Relaxed structures from a DFT study of interstitial Mn at the 90° Shockley partial in Si (Fd-3m)

They can include metastable forms and reference structures, such as a clean host or a free molecule. Learned potentials proposed many of the starting structures, and made any amorphous part.

The defect in the dipole's cell (MnSi576, charge +2, net moment 5 μB), relaxed in r2SCAN:
577
Lattice="18.8433 -18.9121 -0.0004 21.0148 18.9121 -0.0003 0 0 15.3992" pbc="T T T"
Si 23.079 -12.996 0.044
Si 18.67 -12.202 0.041
Si 25.254 -12.168 0.035
Si 11.93 -9.844 0.034
Si 14.169 -9.045 0.001
Si 9.706 -5.786 0.049
Si 30.72 5.805 0.048
Si 26.256 9.059 0
Si 28.495 9.86 0.034
Si 15.179 12.162 0.036
Si 21.757 12.211 0.041
Si 17.35 13.005 0.047
Si 21.006 -16.153 0.105
Si 16.558 -15.345 0.096
Si 16.454 -12.986 0.05
Si 7.475 -6.654 0.054
Si 9.695 -3.371 0.069
Si 31.791 -2.876 0.135
Si 5.067 -2.749 0.112
Si 35.361 2.764 0.11
Si 8.646 2.893 0.128
Si 30.734 3.389 0.067
Si 4.34 3.564 0.103
Si 32.951 6.669 0.053
Si 23.971 12.999 0.051
Si 17.248 15.357 0.102
Si 23.871 15.358 0.096
Si 19.425 16.165 0.105
Si 37.949 -0.391 0.198
Si 2.482 0.403 0.199
Si 4.738 -0.394 0.265
Si 35.694 0.409 0.263
Si 31.363 -0.591 0.524
Si 9.089 0.616 0.534
Si 29.096 -0.524 1.409
Si 11.359 0.626 1.422
Si 15.743 -0.394 1.687
Si 22.411 -0.38 1.748
Si 18.005 0.397 1.749
Si 24.672 0.413 1.686
Si 26.262 -5.956 1.837
Mn 28.594 -5.229 1.833
Si 26.406 -3.567 1.802
Si 13.147 -3.472 1.823
Si 19.894 -3.538 1.823
Si 28.638 -2.785 1.797
Si 15.447 -2.739 1.816
Si 22.128 -2.728 1.813
Si 18.286 2.746 1.811
Si 24.973 2.758 1.815
Si 11.777 2.908 1.782
Si 27.273 3.489 1.821
Si 13.991 3.593 1.799
Si 20.522 3.552 1.822
Si 14.057 5.931 1.84
Si 21.93 -9.855 1.917
Si 15.292 -9.836 1.93
Si 28.518 -9.815 1.862
Si 17.524 -9.053 1.918
Si 24.134 -9.07 1.906
Si 30.77 -6.807 1.858
Si 17.554 -6.691 1.874
Si 24.066 -6.731 1.864
Si 13.084 -5.852 1.879
Si 19.786 -5.897 1.864
Si 20.632 5.911 1.864
Si 27.34 5.869 1.878
Si 16.262 6.7 1.863
Si 22.865 6.702 1.873
Si 9.685 6.781 1.858
Si 16.289 9.044 1.905
Si 22.9 9.065 1.917
Si 11.899 9.788 1.863
Si 25.131 9.848 1.93
Si 18.483 9.854 1.916
Si 17.694 -16.141 2.029
Si 19.892 -15.351 2.022
Si 13.092 -13.011 1.984
Si 19.781 -12.996 1.973
Si 15.319 -12.206 1.97
Si 21.98 -12.208 1.964
Si 10.815 -9.022 1.961
Si 10.827 -6.618 1.962
Si 32.937 -5.968 1.968
Si 6.319 -5.886 1.984
Si 32.875 -3.641 2.041
Si 6.245 -3.514 2.023
Si 35.004 -2.75 2.039
Si 8.466 -2.65 2.031
Si 31.963 2.669 2.029
Si 5.436 2.765 2.039
Si 34.186 3.529 2.022
Si 7.566 3.653 2.041
Si 7.504 5.984 1.967
Si 29.598 6.634 1.961
Si 29.61 9.038 1.96
Si 18.448 12.207 1.964
Si 25.108 12.219 1.97
Si 20.644 13.005 1.972
Si 20.537 15.36 2.023
Si 22.734 16.153 2.029
Si 1.412 -0.399 2.117
Si 39.019 0.412 2.117
Si 34.631 -0.405 2.213
Si 5.805 0.418 2.214
Si 8.085 -0.313 2.393
Si 32.352 0.331 2.396
Si 12.374 -0.305 3.417
Si 28.043 0.328 3.43
Si 25.75 -0.387 3.583
Si 14.667 0.406 3.587
Si 16.549 -3.537 3.747
Si 23.191 -3.525 3.74
Si 18.81 -2.747 3.745
Si 25.414 -2.732 3.733
Si 12.024 -2.646 3.74
Si 19.081 -0.397 3.68
Si 21.336 0.413 3.68
Si 14.999 2.749 3.716
Si 28.403 2.671 3.739
Si 21.609 2.763 3.743
Si 17.22 3.539 3.74
Si 23.87 3.552 3.747
Si 10.773 3.752 3.733
Si 18.632 -9.843 3.848
Si 25.218 -9.833 3.842
Si 20.848 -9.052 3.839
Si 27.421 -9.07 3.786
Si 14.196 -6.665 3.809
Si 20.867 -6.694 3.796
Si 27.409 -6.749 3.79
Si 16.45 -5.899 3.795
Si 23.079 -5.879 3.804
Si 29.666 -3.726 3.769
Si 17.327 5.895 3.783
Si 23.972 5.914 3.793
Si 10.78 6.057 3.773
Si 12.999 6.733 3.768
Si 19.54 6.7 3.793
Si 26.226 6.679 3.808
Si 13.012 9.054 3.79
Si 19.575 9.058 3.836
Si 15.207 9.831 3.834
Si 21.789 9.852 3.847
Si 16.558 -15.346 3.946
Si 16.454 -12.987 3.901
Si 23.079 -12.995 3.896
Si 18.67 -12.202 3.892
Si 25.254 -12.168 3.887
Si 11.929 -9.845 3.884
Si 14.168 -9.045 3.851
Si 7.475 -6.654 3.904
Si 29.686 -6.087 3.854
Si 9.706 -5.786 3.899
Si 9.695 -3.371 3.919
Si 30.733 3.387 3.918
Si 30.72 5.804 3.898
Si 32.951 6.669 3.903
Si 26.256 9.06 3.85
Si 28.495 9.86 3.884
Si 15.181 12.163 3.887
Si 21.756 12.211 3.891
Si 17.351 13.005 3.894
Si 23.971 12.999 3.901
Si 23.871 15.358 3.946
Si 21.006 -16.152 3.956
Si 31.8 -2.876 3.975
Si 5.067 -2.749 3.962
Si 37.949 -0.391 4.048
Si 2.481 0.403 4.049
Si 35.361 2.763 3.961
Si 8.646 2.893 3.978
Si 4.34 3.564 3.954
Si 17.249 15.356 3.955
Si 19.425 16.165 3.956
Si 4.738 -0.394 4.115
Si 35.693 0.408 4.116
Si 31.338 -0.6 4.383
Si 9.089 0.615 4.384
Si 29.069 -0.613 5.273
Si 11.36 0.626 5.272
Si 15.743 -0.394 5.537
Si 24.675 0.409 5.539
Si 22.412 -0.382 5.598
Si 18.005 0.397 5.599
Si 11.776 2.908 5.632
Si 13.99 3.594 5.649
Si 28.516 -9.805 5.719
Si 17.554 -6.691 5.725
Si 24.157 -6.702 5.718
Si 13.084 -5.852 5.729
Si 19.785 -5.898 5.719
Si 26.359 -5.914 5.703
Si 26.422 -3.58 5.66
Si 13.147 -3.472 5.673
Si 19.896 -3.539 5.673
Si 28.632 -2.891 5.654
Si 15.447 -2.739 5.666
Si 22.131 -2.73 5.666
Si 18.286 2.745 5.661
Si 24.974 2.754 5.664
Si 27.273 3.487 5.673
Si 20.522 3.552 5.673
Si 14.056 5.933 5.69
Si 20.632 5.911 5.714
Si 27.34 5.868 5.728
Si 16.261 6.701 5.712
Si 22.864 6.702 5.723
Si 9.682 6.789 5.707
Si 11.904 9.78 5.714
Si 13.091 -13.012 5.834
Si 19.783 -12.995 5.823
Si 15.318 -12.207 5.82
Si 21.981 -12.203 5.814
Si 15.292 -9.836 5.78
Si 21.939 -9.849 5.768
Si 17.523 -9.053 5.768
Si 10.814 -9.022 5.81
Si 24.136 -9.044 5.76
Si 30.785 -6.819 5.782
Si 10.827 -6.618 5.812
Si 32.946 -5.971 5.818
Si 6.319 -5.886 5.834
Si 7.504 5.985 5.819
Si 29.597 6.633 5.811
Si 16.287 9.045 5.756
Si 29.61 9.037 5.81
Si 22.9 9.065 5.767
Si 25.131 9.848 5.78
Si 18.482 9.854 5.766
Si 18.445 12.208 5.814
Si 25.107 12.219 5.82
Si 20.643 13.004 5.822
Si 17.695 -16.14 5.879
Si 19.892 -15.35 5.872
Si 32.864 -3.642 5.898
Si 6.244 -3.514 5.873
Si 34.994 -2.752 5.888
Si 8.465 -2.65 5.88
Si 31.961 2.664 5.879
Si 5.436 2.765 5.889
Si 34.183 3.528 5.872
Si 7.565 3.654 5.891
Si 20.536 15.36 5.873
Si 22.733 16.152 5.879
Si 1.411 -0.4 5.967
Si 39.018 0.412 5.967
Si 34.625 -0.406 6.063
Si 5.804 0.418 6.063
Si 8.085 -0.313 6.243
Si 32.345 0.327 6.243
Si 12.373 -0.304 7.267
Si 28.047 0.319 7.269
Si 25.753 -0.391 7.438
Si 14.667 0.406 7.437
Si 19.082 -0.397 7.529
Si 21.337 0.412 7.53
Si 27.415 -9.057 7.642
Si 20.88 -6.692 7.644
Si 27.42 -6.739 7.623
Si 29.631 -6.043 7.64
Si 16.45 -5.899 7.645
Si 23.094 -5.884 7.636
Si 29.658 -3.741 7.593
Si 16.55 -3.537 7.597
Si 23.196 -3.528 7.593
Si 18.811 -2.748 7.594
Si 25.415 -2.731 7.575
Si 12.024 -2.646 7.59
Si 14.998 2.749 7.565
Si 28.402 2.661 7.587
Si 21.609 2.762 7.593
Si 17.22 3.539 7.59
Si 23.87 3.55 7.596
Si 10.771 3.754 7.582
Si 17.326 5.895 7.633
Si 23.972 5.913 7.642
Si 10.779 6.06 7.621
Si 12.998 6.732 7.62
Si 19.54 6.7 7.643
Si 13.009 9.051 7.647
Si 23.079 -12.997 7.745
Si 18.67 -12.202 7.741
Si 25.252 -12.166 7.737
Si 11.929 -9.845 7.734
Si 18.634 -9.842 7.698
Si 25.22 -9.833 7.688
Si 14.168 -9.045 7.701
Si 20.849 -9.05 7.688
Si 14.196 -6.665 7.659
Si 9.705 -5.786 7.748
Si 30.72 5.802 7.747
Si 26.226 6.677 7.658
Si 19.574 9.058 7.686
Si 26.256 9.058 7.7
Si 15.203 9.833 7.684
Si 21.788 9.851 7.697
Si 28.495 9.859 7.734
Si 15.182 12.166 7.743
Si 21.756 12.211 7.741
Si 17.351 13.005 7.745
Si 21.005 -16.153 7.805
Si 16.557 -15.346 7.796
Si 16.455 -12.987 7.75
Si 7.475 -6.654 7.754
Si 9.695 -3.371 7.769
Si 31.781 -2.877 7.831
Si 5.066 -2.75 7.812
Si 35.36 2.763 7.81
Si 8.646 2.893 7.828
Si 30.731 3.385 7.767
Si 4.338 3.564 7.803
Si 32.95 6.668 7.753
Si 23.97 12.998 7.75
Si 17.245 15.357 7.804
Si 23.87 15.358 7.797
Si 19.422 16.165 7.805
Si 37.947 -0.391 7.898
Si 2.481 0.402 7.899
Si 4.737 -0.394 7.964
Si 35.691 0.408 7.964
Si 31.337 -0.6 8.232
Si 9.089 0.616 8.234
Si 29.067 -0.612 9.121
Si 11.359 0.628 9.122
Si 15.743 -0.394 9.387
Si 22.414 -0.383 9.448
Si 18.006 0.397 9.448
Si 24.675 0.411 9.386
Si 26.361 -5.922 9.539
Si 26.431 -3.585 9.499
Si 13.148 -3.472 9.522
Si 19.897 -3.539 9.523
Si 28.642 -2.89 9.484
Si 15.448 -2.739 9.516
Si 22.131 -2.731 9.512
Si 18.286 2.745 9.511
Si 24.974 2.755 9.514
Si 11.775 2.91 9.481
Si 27.275 3.484 9.52
Si 13.99 3.592 9.499
Si 20.522 3.551 9.522
Si 14.056 5.93 9.54
Si 15.293 -9.835 9.63
Si 21.941 -9.848 9.616
Si 28.518 -9.805 9.562
Si 17.524 -9.053 9.617
Si 24.136 -9.041 9.605
Si 30.749 -6.794 9.556
Si 17.558 -6.69 9.574
Si 24.159 -6.698 9.563
Si 13.084 -5.852 9.579
Si 19.791 -5.898 9.564
Si 20.632 5.91 9.563
Si 27.341 5.865 9.577
Si 16.26 6.702 9.562
Si 22.865 6.7 9.573
Si 9.682 6.791 9.558
Si 16.286 9.045 9.605
Si 22.9 9.063 9.617
Si 11.9 9.803 9.562
Si 25.131 9.848 9.629
Si 18.481 9.854 9.616
Si 17.694 -16.14 9.728
Si 19.892 -15.35 9.722
Si 13.092 -13.011 9.683
Si 19.783 -12.995 9.672
Si 15.319 -12.206 9.669
Si 21.981 -12.202 9.663
Si 10.814 -9.022 9.66
Si 10.827 -6.618 9.661
Si 32.922 -5.976 9.665
Si 6.318 -5.886 9.684
Si 32.865 -3.646 9.739
Si 6.244 -3.515 9.723
Si 34.993 -2.752 9.738
Si 8.465 -2.65 9.73
Si 31.962 2.667 9.728
Si 5.436 2.765 9.739
Si 34.183 3.529 9.721
Si 7.565 3.654 9.741
Si 7.505 5.985 9.667
Si 29.597 6.632 9.66
Si 29.61 9.037 9.659
Si 18.447 12.208 9.663
Si 25.107 12.218 9.669
Si 20.643 13.005 9.672
Si 20.533 15.36 9.723
Si 22.731 16.152 9.729
Si 1.41 -0.4 9.817
Si 39.018 0.412 9.816
Si 34.624 -0.407 9.912
Si 5.804 0.419 9.913
Si 8.084 -0.313 10.093
Si 32.346 0.331 10.088
Si 12.374 -0.304 11.116
Si 28.048 0.32 11.113
Si 25.754 -0.39 11.284
Si 14.667 0.406 11.287
Si 29.632 -6.042 11.449
Si 29.658 -3.739 11.429
Si 16.55 -3.537 11.447
Si 23.198 -3.528 11.439
Si 18.812 -2.748 11.444
Si 25.416 -2.731 11.407
Si 12.024 -2.646 11.439
Si 19.082 -0.397 11.38
Si 21.337 0.412 11.379
Si 14.998 2.749 11.416
Si 28.403 2.661 11.437
Si 21.609 2.762 11.443
Si 17.22 3.539 11.439
Si 23.871 3.55 11.446
Si 10.771 3.754 11.433
Si 18.635 -9.842 11.547
Si 25.22 -9.833 11.532
Si 27.415 -9.057 11.486
Si 20.849 -9.049 11.535
Si 14.196 -6.665 11.508
Si 20.881 -6.692 11.494
Si 27.421 -6.739 11.462
Si 16.451 -5.899 11.493
Si 23.095 -5.884 11.48
Si 17.326 5.895 11.482
Si 23.972 5.913 11.493
Si 10.778 6.059 11.47
Si 12.998 6.732 11.469
Si 19.54 6.7 11.493
Si 26.226 6.678 11.506
Si 13.009 9.051 11.482
Si 19.574 9.058 11.535
Si 26.256 9.059 11.55
Si 15.202 9.833 11.534
Si 21.788 9.851 11.547
Si 16.557 -15.345 11.645
Si 16.455 -12.986 11.6
Si 23.079 -12.997 11.594
Si 18.67 -12.201 11.591
Si 25.252 -12.166 11.585
Si 11.93 -9.844 11.584
Si 14.168 -9.045 11.55
Si 7.475 -6.654 11.603
Si 9.705 -5.786 11.598
Si 9.695 -3.371 11.618
Si 30.731 3.388 11.616
Si 30.72 5.803 11.597
Si 32.951 6.669 11.602
Si 28.495 9.859 11.583
Si 15.181 12.166 11.578
Si 21.755 12.211 11.591
Si 17.351 13.006 11.594
Si 23.97 12.998 11.601
Si 23.87 15.358 11.646
Si 21.005 -16.153 11.655
Si 31.782 -2.878 11.674
Si 5.067 -2.749 11.661
Si 37.949 -0.391 11.747
Si 2.481 0.402 11.748
Si 35.361 2.764 11.659
Si 8.646 2.893 11.677
Si 4.338 3.564 11.653
Si 17.243 15.357 11.654
Si 19.42 16.164 11.657
Si 4.737 -0.394 11.814
Si 35.693 0.409 11.81
Si 31.342 -0.6 12.077
Si 9.089 0.615 12.083
Si 29.073 -0.609 12.965
Si 11.359 0.626 12.972
Si 15.743 -0.394 13.236
Si 24.676 0.409 13.233
Si 30.789 -6.817 13.328
Si 26.424 -3.579 13.339
Si 28.633 -2.889 13.319
Si 22.413 -0.381 13.298
Si 18.005 0.397 13.298
Si 11.776 2.907 13.331
Si 13.99 3.594 13.349
Si 28.516 -9.805 13.405
Si 24.136 -9.044 13.45
Si 17.554 -6.69 13.423
Si 24.158 -6.702 13.408
Si 13.084 -5.852 13.428
Si 19.786 -5.897 13.41
Si 26.36 -5.913 13.374
Si 13.147 -3.471 13.372
Si 19.898 -3.539 13.374
Si 15.447 -2.739 13.365
Si 22.134 -2.73 13.359
Si 18.286 2.746 13.361
Si 24.975 2.754 13.365
Si 27.274 3.489 13.367
Si 20.522 3.552 13.372
Si 14.056 5.933 13.39
Si 20.632 5.911 13.413
Si 27.34 5.869 13.427
Si 16.261 6.701 13.412
Si 22.865 6.702 13.423
Si 9.682 6.79 13.408
Si 11.904 9.782 13.411
Si 13.092 -13.01 13.533
Si 19.783 -12.994 13.522
Si 15.319 -12.205 13.519
Si 21.981 -12.202 13.512
Si 15.292 -9.835 13.48
Si 21.94 -9.849 13.464
Si 17.524 -9.053 13.466
Si 10.815 -9.022 13.51
Si 10.827 -6.618 13.511
Si 32.945 -5.971 13.515
Si 6.319 -5.886 13.534
Si 7.504 5.985 13.515
Si 29.598 6.633 13.509
Si 16.287 9.045 13.453
Si 29.611 9.038 13.51
Si 22.9 9.065 13.466
Si 25.131 9.848 13.479
Si 18.481 9.854 13.466
Si 18.445 12.208 13.513
Si 25.108 12.219 13.519
Si 20.642 13.004 13.523
Si 17.695 -16.14 13.578
Si 19.892 -15.349 13.571
Si 32.859 -3.642 13.585
Si 6.244 -3.514 13.573
Si 34.991 -2.752 13.59
Si 8.465 -2.65 13.58
Si 31.963 2.672 13.576
Si 5.436 2.765 13.588
Si 34.186 3.531 13.571
Si 7.565 3.654 13.59
Si 20.536 15.36 13.572
Si 22.733 16.152 13.579
Si 1.411 -0.4 13.667
Si 39.019 0.412 13.665
Si 34.63 -0.405 13.761
Si 5.805 0.419 13.763
Si 8.085 -0.313 13.943
Si 32.353 0.337 13.928
Si 28.04 0.333 14.943
Si 12.374 -0.305 14.966
Si 25.751 -0.385 15.138
Si 14.667 0.406 15.137
Si 29.691 -6.084 15.233
Si 19.081 -0.397 15.229
Si 21.336 0.413 15.228
Si 27.421 -9.07 15.342
Si 20.868 -6.694 15.342
Si 27.411 -6.75 15.293
Si 16.45 -5.899 15.343
Si 23.08 -5.879 15.313
Si 29.662 -3.723 15.267
Si 16.549 -3.537 15.296
Si 23.194 -3.524 15.293
Si 18.81 -2.747 15.293
Si 25.418 -2.731 15.251
Si 12.024 -2.646 15.289
Si 14.999 2.748 15.265
Si 28.403 2.673 15.286
Si 21.609 2.763 15.293
Si 17.22 3.539 15.289
Si 23.87 3.552 15.295
Si 10.773 3.752 15.282
Si 17.327 5.895 15.332
Si 23.972 5.914 15.342
Si 10.78 6.057 15.319
Si 12.998 6.734 15.321
Si 19.54 6.7 15.343
Si 13.012 9.055 15.339
Si 18.632 -9.843 15.397
Si 25.217 -9.833 15.378
Si 20.848 -9.052 15.383
Si 14.196 -6.665 15.358
Si 26.226 6.679 15.357
Si 19.575 9.058 15.385
Si 15.206 9.83 15.385
Si 21.789 9.852 15.396
